Computed values

Formula  Symmetry  Theory  Remark  Result
Al<sub>5</sub>GaN<sub>6</sub>  P4/mmm  BLYP  doubtful: it includes the strain energy of another functional's geometry  E<sub>form</sub> -1.15 eV per atom
Cs<sub>2</sub>Pb<sub>2</sub>ClBr<sub>5</sub>  Fmm2  r2SCAN  -  reciprocal of the direction-averaged inverse hole effective mass 0.247 m_0